Computed values

We ran r2SCAN+rVV10 on the band of the wag of SiH2 bonded to I and O (mixed with the bend of OH bonded to Si; one mode per cell) at the reacting site after the step O-H* + SiH2I2 → O-SiH2I* + HI on hydroxylated (101) face of α-cristobalite SiO2 with 4.9 OH nm⁻² present as single silanols (1.6 nm² cell) (remark: the product may have lower forms) and found that its weight of the assigned motion in the band is 55 %.